DFT results

When Pt substituting for Ga (Pt_Ga) in InGaZnO₄ in P2/m, monoclinic (Ga and Zn ordered in rows, charge +2, spin 1/2, about C1 symmetry) is calculated with HSE06 hybrid DFT, the total spin population on the Ga atoms is 0.02 electrons, the total spin population on the In atoms is 0.00 electrons, the total spin population on the O atoms is 0.52 electrons, the total spin population on the Pt atoms is 0.45 electrons and the total spin population on the Zn atoms is 0.01 electrons.
When an ordered monolayer of the aminosilane C16H21NSi (O-H* + R-SiMe2(NMe2) → O-SiMe2R* + HNMe2, R = biphenyl-4-yl) on α-quartz SiO2(0001) with 9.7 geminal silanols per nm² is calculated with BEEF-vdW on rev-vdW-DF2 geometries (remark: not checked against measurements; a small difference, which magnifies errors; at one density or more, includes a rearrangement of the surface), the reaction energy per additional molecule as coverage goes from 1.95 to 2.44 nm⁻² (negative if favourable) is 0.1 eV and the reaction energy per additional molecule as coverage goes from 2.44 to 3.25 nm⁻² (negative if favourable) is 2.1 eV.
When adsorbed CCHC(O)CHC on Ru(0001) is calculated with rev-vdW-DF2, the net adsorbate charge (Bader partitioning of the electron density) is -1.35 e, the ΔWF on adsorption, 1.02 nm² per adsorbate is -0.15 eV and the highest adsorbate normal-mode frequency (harmonic approximation) is 3054 cm⁻¹.
We ran HSE06-D3(BJ)//r2SCAN+rVV10 on tricarbonyl(trimethylenemethane)ruthenium adsorbed on a full inhibitor layer of trimethoxy(propyl)silane (bound by Si(nPr)(OMe)3 + H* → SiC5H13O2* + CH4O; 2.5 per nm²), less one molecule per cell, on amorphous HfO₂ with 6.7×10¹⁴ OH/cm² (1.19 nm² cell) (remark: not checked against measurements; one patch of a glass that a learned potential made) and found that its molecular ΔE_ads (negative for binding) is -0.75 eV.
We ran RPBE//rev-vdW-DF2 on the reaction NBN* → BN* + N* on Mo(110) (remark: not checked against measurements) and found that its reaction energy for separately adsorbed reactants and products is -0.28 eV.
We ran r2SCAN+rVV10 on the band of the Si-Si stretch of Si bonded to two Cl and two Si (mixed with the motion of the slab's own bonds; the lower in wavenumber of 2 such; one mode per cell) at the reacting site after the step SiCl2(g) → SiCl2* (at the two atoms of one dimer (bare Si and bare Si)) on clean (2 × 1) Si(001) surface (2.4 nm² cell) (remark: the product may have lower forms; less sure, as it couples to atoms that were held) and found that its harmonic frequency ω is 443 cm⁻¹.
We ran r2SCAN meta-GGA on Al in Fm3̄m, cubic (in shear on (001) along [110], other stresses relaxed) (remark: past the first instability in r2SCAN) and found that its minimum Al–Al distance at maximum stress among atoms that are neighbors in the unstrained crystal is 2.71 Å and its length of the longest original Al–Al bond at the stress maximum is 3.14 Å.
We ran PBE0-D3(BJ)//ωB97X-D3(BJ) on the gas-phase dissociative ionization e⁻ + RuCp(allyl) → RuCp + allyl⁺ + 2 e⁻ (remark: not checked against measurements) and found that its thermodynamic threshold (T = 0 K) is 11.99 eV.
When the reaction H* + H* → H2(g) (recombinative desorption) at the two atoms of one dimer (Si-H and Si-H) on otherwise clean Si(001)-2×1 with one P atom occupying the closest equivalent top site that is not bonded to the site (2.36 nm² cell) is calculated with HSE06-D3(BJ)//r2SCAN+rVV10 (remark: not checked against measurements), the energy change of reaction, final state = separated products is 2.10 eV, the energy change of reaction up to the adsorbed products is 2.01 eV and the desorption energy of the gaseous product is 0.09 eV.